Computed values

At the r2SCAN meta-GGA level, the lithium yttrium scandium nitride Li2Y4Sc2N7 (R-3m) shows a ρ_calc of 4.86 g/cc, a formation energy ΔEcp relative to the most competing phases of 97 meV per atom, a cohesive energy Ec of 5.70 eV atom⁻¹ and a N(EF) of 0.28 per eV per atom.